First-principles data

Formula	Symmetry	Case	Theory	Remark	Result
hafnium boride HfB2	P6/mmm	Si-on-B substitution	optB86b-vdW on r2SCAN geometries	not checked against measurements; may not be converged with the cell's size	solution energy (against bulk Si and bulk B) 2.74 eV
one Ca atom on free-standing monolayer 1H-WS2 with a vacancy of one W and all its six S neighbours	-	-	RPBE on r2SCAN+rVV10 geometries	not checked against measurements; the empty opening is metastable; leaving the opening costs more	barrier to pass through the sheet from where it lands 0.72 eV
Si	-	interstitial C atom adjacent to a Sn substitutional, net spin 1 μB at charge +1 and 0 μB at charge 0	HSE	such barriers missed their lab check, and real ones can be far lower	Marcus capture barrier (electron capture at charge +1) 1.21 eV; classical capture barrier from the configuration-coordinate curves (hole capture at charge 0) 0.14 eV; Marcus capture barrier (hole capture at charge 0) 0.11 eV
cyclo[CH(SiCl2)CHCHCHCH]* splitting into cyclo[CH(SiCl)CHCHCHCH]* and Cl* on Si-terminated C49-TiSi2 (021) (lattice axes a < c < b)	-	-	rev-vdW-DF2	not checked against measurements	reaction energy (each species adsorbed separately) -0.62 eV
titanium aluminum carbide Ti2AlC	P6_3/mmc	interstitial Ir atom	optB86b-vdW on r2SCAN geometries	not checked against measurements	solution energy (against bulk Ir) -0.29 eV
CO adsorbed on Mo(110) precovered with 8.9 Cl per nm²	-	1.12 nm² cell	rev-vdW-DF2	this method missed its lab check on clean surfaces	adsorption energy (negative if bound) -1.11 eV; change in adsorption energy from the clean surface (positive if weaker) 0.86 eV
InMe3 adsorbed on bare zinc-blende ZnS(110)	-	coverage 0.82 per nm², intact	rev-vdW-DF2//r2SCAN+rVV10	the same calculation in r2SCAN+rVV10 missed its lab check	adsorption energy (negative if bound) -0.87 eV
aqueous reaction H2O2 + H16GeOSi9 (SMILES O[Si]12[SiH2][SiH]3[SiH2][SiH]([SiH2][SiH]([SiH2]3)[GeH2]1)[SiH2]2) → H2O + H16GeO2Si9 (SMILES O[Si]12[O][GeH2][SiH]3[SiH2][SiH]([SiH2][SiH]([SiH2]3)[SiH2]1)[SiH2]2)	-	undissociated molecules at 1 mol/L in pure water, no explicit solvent	ωB97M-V/SMD//B3LYP-D4	checked against only a few measurements	Gibbs energy of reaction at 25 °C -426.1 kJ/mol; electronic energy of reaction -442.0 kJ/mol
Si2H6* → SiH3SiH2* + H* step on IrSi(011) with Si termination, axes b < a < c, and 8.9 Cl per nm² preadsorbed	-	1.57 nm² cell	RPBE//rev-vdW-DF2	it binds differently on the clean surface	energy of the transition state less that on the clean surface, both relative to the gas 1.37 eV
near-interfacial O_i defect in an a-Al2O3/a-InGaZnO4 stack	-	4.1 Å into the amorphous InGaZnO4 from interface 2, bonded to 1 Ga + 1 O + 1 Zn at charge 0, bonded to 1 Al + 2 In + 1 Zn at charge -2	TASK	one site in one model; includes a wider rearrangement of the stack; not converged with the cell's size; its depth differs with its charge; the same calculation in HSE06 missed its lab check	effective correlation energy U (charge -1) -0.06 eV
amorphous In-Ga-Zn-O (In:Ga:Zn = 1:4:1)	-	O atom (neighbours Ga at 1.80 Å (which has 4 O), Ga at 1.92 Å (6 O), Ga at 1.93 Å (5 O)), defect-free, quenched sample 2, 1 eV broadening, energy scale calibrated to ZnO's measured peak	r2SCAN with half a core hole	not checked against measurements; a learned potential made the glass	peak cross-section of the O K-edge absorption (1st of 2 peaks) 0.70 Mb; peak cross-section of the O K-edge absorption (2nd of 2 peaks) 1.07 Mb
hafnium zirconium oxide HfZrO4	P2_1	Au-on-Hf substitution, an ordered alloy	r2SCAN with HSE06 band edges	spin-orbit coupling matters here, and is left out; less sure for a partly filled d or f shell; the host's gap may be too narrow	transition level above valence band (+1/0) 1.37 eV; transition level below conduction band (+1/0) 4.34 eV; transition level above valence band (0/-1) 1.65 eV; transition level below conduction band (0/-1) 4.06 eV; transition level above valence band (-1/-2) 3.01 eV; transition level below conduction band (-1/-2) 2.70 eV
amorphous Ga-Zn-O with Ga:Zn = 1:1	-	Ga atom (bonded to 4 O; 3.00 Å from the defect) at an O vacancy (charge +2; the missing O was bonded to 2 Ga and 1 Zn; nearest metals Ga at 3.0 Å, Zn at 3.0 Å, Ga at 3.0 Å, Ga at 3.0 Å and Ga at 3.7 Å)	r²SCAN	such values missed their lab check; a learned potential made the glass; includes a lasting rearrangement of the glass	quadrupole coupling C_Q of ⁷¹Ga -11.7 MHz; field-gradient asymmetry η 0.85
OH-terminated α-cristobalite SiO2(101) with 4.9 OH nm⁻² as single silanols	-	reaction Zn-O-H* + LaCp3 → Zn-O-La(C5H5)2* + CpH (next cycle's ligand exchange; following O-H* + ZnMe2 → O-ZnMe* + CH4 and then O-ZnMe* + H2O → O-Zn(OH)* + CH4; the grafted Zn is bonded to one O and one OH of the surface), 1.63 nm² cell	r2SCAN+rVV10	not checked against measurements; includes a rearrangement of the surface; other bonds change too	adsorption energy before reaction (negative if bound) -1.66 eV
SiH3CH3/Si-terminated NbSi2(10-12) with an I precoverage of 5.2 nm⁻²	-	1.53 nm² cell	rev-vdW-DF2	the surface itself rearranges; an adsorbed state may be short-lived	net Bader charge on the adsorbate -0.03 e; work function change on adsorption -0.07 eV; highest harmonic wavenumber of the adsorbate 3018 cm-1
baddeleyite-type HfO2	-	Ta-on-Hf substitution adjacent to a S-on-O substitution, charge 0, spin 1/2, on the O site with 3 Hf at a mean 2.08 Å, about C1 symmetry, nucleus: O with 2 Hf at 2.06 to 2.08 Å and 1 Ta at 2.10 Å, 2.1 Å from the atom with the most spin	PBEsol on HSE06 geometries	the sign means little, as η is near 1	quadrupole coupling eQVzz/h of ¹⁷O -2.19 MHz
antipolar orthorhombic (Pbca) ZrO2 with S on 3.12% of the anion sites	-	stress-free, Zr32O62S2 cell	r2SCAN+rVV10	not checked against measurements	shortest edge of the pseudocubic cell 5.061 Å; middle edge of the pseudocubic cell 5.108 Å; longest edge of the pseudocubic cell 5.301 Å
isolated Zn atom on a single MoSe2 layer	-	-	GGA-PBEsol	the same calculation in r2SCAN+rVV10 missed its lab check on metal adatoms	adsorption energy from the free atom (negative if bound) -0.176 eV
zinc-blende InP	F-43m	W on In's site, net spin 2 μB at charge +1 and 1 μB at charge 0	DD-r2SCAN	such barriers missed their lab check, and real ones can be far lower	Marcus capture barrier (electron capture at charge +1) 0.05 eV
amorphous In-Ga-O with In:Ga = 3:1	-	O atom (neighbours Ga at 1.88 Å (which has 4 O), Ga at 1.89 Å (4 O), In at 2.23 Å (6 O)), defect-free, quenched sample 5, 1 eV broadening, energy scale calibrated to ZnO's measured peak	LAK with a full core hole on r2SCAN geometries	such values missed their lab check; a learned potential made the glass	onset of the O K-edge absorption (where the cross-section reaches 0.25 Mb) 532.43 eV; centroid of the O K-edge absorption (over 528 to 548 eV) 538.49 eV; peak energy of the O K-edge absorption (1st of 2 peaks) 534.6 eV; peak energy of the O K-edge absorption (2nd of 2 peaks) 545.5 eV
monoclinic HfO2(001) between Ti3AlC(001) electrodes	-	O atom (bonded to 2 Hf at 1.97 to 2.04 Å and 1 La at 2.41 Å; bonded to the added La; 2.7 Å into the monoclinic HfO2(001) from the electrode's outer plane) at La on Ti's site (0.5 Å outside the electrode's outer plane) in a stack	r²SCAN	one small model of the interface; atoms move off their sites; the stack's own moments are left out	Bader charge of O (ground state) -1.37 e; gain of electrons on the atom with a core hole (in the bands within about 1 eV of the Fermi level) 0.00
OsAl	Pm-3m	free-standing 1.17 nm diameter [100] nanowire, 24 atoms per repeat, as Al12Os12	PBEsol on rescaled r2SCAN geometries	not checked against measurements	excess energy over the bulk crystal (0 K) 0.855 eV/atom; excess energy per nominal surface area (0 K) 2.98 J/m²
α-Al2O3	R-3c	Ga-on-Al substitution adjacent to a C-on-Al substitution, in its lowest form at each charge	DD-r2SCAN	not checked against measurements	relaxation volume (charge +2, Fermi level at the valence band top) 6.1 Å³; relaxation volume (charge +2, Fermi level at the conduction band bottom) 22.2 Å³
beryllium- and zirconium-codoped wurtzite AlN, with 4.17% and 4.17% of cation sites occupied, respectively	-	stress-free, one quasi-random Al44Be2Zr2N48 cell, uniform polarization reversal through the layered hexagonal structure	r²SCAN	not checked against measurements	switching barrier 212.6 meV per formula unit; energy of the reversed state relative to the start, with the dopants left in place -0.6 meV per formula unit; spontaneous polarization (half the charge switched along c) 131.9 μC/cm²